| Crystal | System | Functional | Remark | Result |
|---|---|---|---|---|
| non-crystalline Ga-Zn oxide of metal composition Ga:Zn = 1:5 | Zn atom (bonded to 5 O; 3.72 Å from the defect) at an O vacancy (charge 0; the missing O was bonded to 1 Ga and 3 Zn; nearest metals Zn at 1.5 Å, Zn at 1.6 Å, Zn at 1.6 Å, Ga at 2.6 Å and Zn at 3.2 Å) | LAK on r²SCAN geometries | such values missed their lab check; a learned potential made the glass | ⁶⁷Zn quadrupolar coupling constant C_Q -9.2 MHz |
| amorphous phase of In-Ga-Zn-O with 5:1:6 cation stoichiometry | Zn atom (bonded to 4 O; to 5 O without the defect; 2.62 Å from the defect) at interstitial H (charge -1; as H on metal; nearest metals Zn at 1.6 Å, In at 2.0 Å, Zn at 2.4 Å, Zn at 2.6 Å and Zn at 3.2 Å) | r2SCAN | such values missed their lab check; a learned potential made the glass; usually not the lowest form at this charge; includes a lasting rearrangement of the glass | ⁶⁷Zn quadrupolar coupling constant C_Q 14.7 MHz; asymmetry η_Q of the quadrupole coupling tensor 0.71 |